Relaxed structures from a DFT study of the aqueous cleavage of the Ga-N bond of Ga(OH)F(H2O)-NHGa(OH)2(H2O) (a cluster model of GaN) by HCl; 3 further explicit waters, its parts already together

They can include metastable forms and fragments. Learned potentials proposed many of the starting structures.

The reactants' complex (1 Cl, 1 F, 2 Ga, 15 H, 1 N and 8 O atoms, singlet), relaxed in B3LYP-D4 in a continuum of water:
28
pbc="F F F"
O -0.927 -1.347 0.234
Ga -1.034 -0.176 1.769
O -1.095 -1.257 3.244
O -2.381 1.03 1.422
N 0.594 0.906 1.912
Ga 1.74 1.251 0.381
O 2.916 -0.145 0.193
O 0.718 1.472 -1.209
F 2.543 2.865 0.603
Cl -2.494 -0.82 -2.331
O 0.623 -0.592 -2.786
O 1.386 -2.157 -0.602
O -1.789 1.968 -1.032
H -0.02 -1.7 -0.059
H -1.817 -1.901 3.192
H 0.734 0.673 -1.843
H -3.263 0.629 1.432
H 1.185 0.486 2.639
H 3.62 0.045 -0.447
H -0.276 1.722 -1.097
H 0.304 1.815 2.292
H -2.109 1.211 -1.574
H -0.355 -0.715 -2.8
H 2.064 -1.499 -0.274
H -1.454 -1.124 -0.587
H 1.703 -3.044 -0.372
H 0.942 -1.306 -2.193
H -2.059 1.708 -0.109

The products' complex (1 Cl, 1 F, 2 Ga, 15 H, 1 N and 8 O atoms, singlet), relaxed in B3LYP-D4 in a continuum of water:
28
pbc="F F F"
O 2.273 1.983 -1.742
Ga 1.446 0.915 -0.511
O 0.089 1.84 0.292
O 0.758 -0.658 -1.405
N 2.685 0.07 0.782
Ga -2.03 -1.204 1.083
O -1.192 0.131 2.048
O -0.68 -2.071 0.163
F -3.188 -0.427 -0.12
Cl -3.25 -2.574 2.319
O -0.841 0.174 -3.298
O 1.164 -0.724 3.069
O -2.051 1.708 -1.434
H 3 1.528 -2.192
H -0.358 1.286 0.975
H 0.179 -1.248 -0.795
H 3.402 0.73 1.101
H 2.175 -0.273 1.626
H -1.781 0.57 2.68
H -0.975 -2.893 -0.257
H 3.175 -0.728 0.365
H 1.094 -1.685 3.168
H -1.329 0.811 -2.706
H 0.177 -0.394 -2.191
H -0.382 0.725 -3.95
H 0.27 -0.434 2.752
H -2.556 0.996 -0.988
H -1.275 1.848 -0.833

An intermediate (1 Cl, 1 F, 2 Ga, 15 H, 1 N and 8 O atoms, singlet), relaxed in B3LYP-D4 in a continuum of water:
28
pbc="F F F"
O 1.092 2.15 -1.291
Ga 0.619 0.377 -1.246
O 1.65 -0.477 0.136
O 0.83 -0.66 -2.754
N -1.29 0.279 -0.8
Ga -1.921 0.096 1.038
O -1.053 1.309 2.121
O 0.646 -2.825 0.508
F -1.525 -1.615 1.574
Cl -4.122 0.282 1.118
O -0.376 3.551 0.582
O 0.126 -3.202 -2.146
O 1.566 0.843 2.36
H 2.051 2.285 -1.255
H 1.323 -1.427 0.325
H 1.73 -0.619 -3.112
H -1.69 -0.5 -1.337
H -1.728 1.124 -1.187
H -1.516 1.474 2.957
H 0.403 -3.049 -0.427
H -0.19 -2.52 0.922
H 0.366 -2.281 -2.435
H -0.657 2.82 1.174
H 0.596 1.071 2.345
H 0.182 3.098 -0.092
H -0.81 -3.305 -2.375
H 1.668 0.032 1.017
H 2.031 1.69 2.28

The reactants' complex (1 Cl, 1 F, 2 Ga, 15 H, 1 N and 8 O atoms, singlet), relaxed in B3LYP-D4 in a continuum of water:
28
pbc="F F F"
O -2.663 -0.353 -1.8
Ga -2.866 0.131 0
O -4.438 0.964 0.462
O 2.24 -0.849 -0.487
N -1.209 1.164 0.236
Ga 0.522 0.233 -0.144
O -0.079 -1.531 0.681
O -0.108 -0.386 -1.965
F 1.373 1.765 -0.85
Cl 2.465 -1.986 2.431
O 3.866 1.043 -1.433
O -2.63 -1.413 1.031
O 1.282 0.728 1.737
H -3.18 -1.131 -2.058
H -4.565 1.792 -0.027
H 0.257 -1.247 -2.225
H 2.99 -0.268 -0.799
H -1.169 1.516 1.197
H -1.055 -1.577 0.965
H 1.757 -0.044 2.15
H -1.243 2.001 -0.355
H 1.93 1.452 1.69
H 3.052 1.572 -1.271
H -2.973 -1.319 1.932
H -1.13 -0.463 -2.014
H 0.501 -1.877 1.397
H 4.526 1.39 -0.813
H 2.547 -1.308 0.332
